DFT results

CaRu2Ge2 (I4/mmm)
functional: r²SCAN
mass per unit volume: 7.13 g/cm^3
cohesive energy (E_coh): 5.05 eV per atom
Fermi-level density of states: 0.38 per eV per atom